First-principles data

Ti3SnN (Cmcm), Fe substituting for Ti (15-fold site), 1 in 18 / r2SCAN meta-GGA / density of electronic states g(E) within roughly 0.4 eV on either side of the Fermi level: 0.580 states/eV per atom / degree of spin polarisation around EF: -4.88 % / total magnetic moment per cell: 3.143 Bohr magnetons / maximum local spin moment: 2.796 Bohr magnetons
BaAuSn(11-20) (P6_3/mmc, hexagonal), 9.4 Å film / DFT (PBEsol) / density of electronic states g(E) within roughly 0.2 eV on either side of the Fermi level: 1.115 states/eV per atom
Ti8Al (I4/mmm) / r2SCAN meta-GGA / a-axis length: 8.768 Å / cell length c: 3.991 Å / density ρ: 4.437 g cm⁻³ / mean nearest-neighbour distance: 2.870 Å / smallest interatomic separation: 2.869 Å
Pb3S2Se (Cm, monoclinic), neutral antisite sulfur on the lead sublattice (SPb) (site 6 of 6), 36-atom cell / r2SCAN meta-GGA / average outward displacement of the defect's nearest neighbors: 0.013 Å / greatest distance moved by any host atom: 0.445 Å
ZrCu5Al7 (C2, monoclinic), neutral antisite aluminum on the copper sublattice (AlCu) (next to 6 Al and 4 Cu), 26-atom cell / DFT (PBEsol) / density of electronic states g(E) within roughly 0.4 eV on either side of the Fermi level: 0.280 states/eV per atom
CoCu3(11-20) (P-6m2, hexagonal), 6.2 Å film / HSE06 hybrid DFT / computed band gap Eg: 0.00 eV
Y3IrNi2Al3 (P31m, trigonal), neutral antisite nickel on the yttrium sublattice (NiY), 27-atom cell, from the pure elements / DFT (PBEsol) / E_f: 2.20 eV
Ca2GaAl2 (C2/m), Li substituting for Ga, 1 in 6 / DFT (PBEsol) / density of electronic states g(E) within roughly 0.4 eV on either side of the Fermi level: 0.535 states/eV per atom
Ru3Te8 (R-3), neutral O interstitial, 33-atom cell, Ru-rich / HSE06 hybrid DFT (remark: doubtful: it includes the strain energy of another functional's geometry) / E_f: -0.72 eV
ScNi2Zn (P4/mmm, tetragonal), neutral antisite zinc on the nickel sublattice (ZnNi), 32-atom cell / r2SCAN meta-GGA / average outward displacement of the defect's nearest neighbors: 0.054 Å / greatest distance moved by any host atom: 0.065 Å
BaCo2Ga5(100) (Immm, orthorhombic), 6.1 Å film / HSE06 hybrid DFT / density of electronic states g(E) within roughly 0.2 eV on either side of the Fermi level: 0.366 states/eV per atom
LaCu2F8 (I422, tetragonal), neutral copper monovacancy (VCu), 33-atom cell / DFT (PBEsol) / average outward displacement of the defect's nearest neighbors: 0.286 Å / greatest distance moved by any host atom: 0.369 Å